Calculated properties

rhombohedral AlBAsSb in R3m, no. 160, biaxially strained by -0.75% in the (0001) plane by PET-OMat-S (machine-learned potential) (remark: doubtful: it relaxed to a cell whose proportions differ from the given one's by over 8%) -> elastic strain energy 0.645 meV per atom, ⟨σ∥⟩ (tension positive) -0.442 GPa
monoclinic CoPt3GeSi3 in Pm, no. 6, (010)-plane biaxial strain: +2%, cell clamped out of plane by vdW-DF-cx -> calculated energy gap 0.0 eV
MgZr2O5 in Cmcm by DFT-PBE -> ΔHf -3.2 eV/atom
rhombohedral ordered CoGe0.25Si0.75 in R3, no. 146 by DFT (LDA) -> cell volume per atom 11 Å^3/atom
tetragonal gallium(II) selenide (GaSe) in I4/mcm, no. 140, -1.2% uniaxial strain parallel to [110] by DFT (r2SCAN) -> elastic strain energy 0.595 meV per atom, uniaxial stress (tension positive) -0.559 GPa
cubic NiAl2 in Fm-3m, no. 225, using the RhAl2 cell parameters by LDA (VWN) -> electronic density of states near the Fermi level (within about 0.2 eV) 0.464 states/eV per atom, Fermi velocity averaged over the Fermi surface 8.645 10⁵ m/s, maximum local spin moment 0.000 μ_B
rock-salt rubidium bromide by WC -> ΔHf -1.9 eV/atom [observed: formation enthalpy = -93.5 kcal/mol (298 K)]
ZrSnHf2Si2O12 in C2, -1% uniaxial strain along [010] by DFT (LDA) -> cell volume per atom 20 Å^3/atom
beta1-NiZn by PET-OMAD-S (machine-learned potential) -> bulk modulus B 161 GPa
orthorhombic Zr3CN2 in Immm, no. 71, +1% uniaxial strain parallel to [001] by DFT (LDA) -> electronic density of states near the Fermi level (within about 0.2 eV) 0.287 states/eV per atom
VGeSi in I4mm by PET-OMat-S (machine-learned potential) -> wavenumber of the lowest-lying optical phonon at the Brillouin zone centre (negative if imaginary) 200.8 1/cm
trigonal TiWS3Se in P3m1, no. 156 by DFT (LDA) (remark: doubtful: it includes the strain energy of another functional's geometry) -> ΔHf -1.2 eV/atom
cubic GdCo4P12 in Im-3, no. 204 by PBE+U -> ΔHf -0.6 eV/atom
hexagonal CoZn in P6/mmm, no. 191, magnetic moments reversed on every other (0001) plane by DFT-PBE -> cell volume per atom 15 Å^3/atom
hexagonal Ta3FeS6 in P6322, no. 182, -0.5% uniaxial strain parallel to [0001] by DFT-PBEsol -> mean lateral strain ε_lat 0.090 %
hexagonal TaMo3As4 in P-6m2, no. 187, -1% uniaxial strain parallel to [0001] by DFT-PBE -> electronic density of states near the Fermi level (within about 0.2 eV) 0.424 states/eV per atom, elastic strain energy 1.410 meV per atom, uniaxial stress (tension positive) -2.626 GPa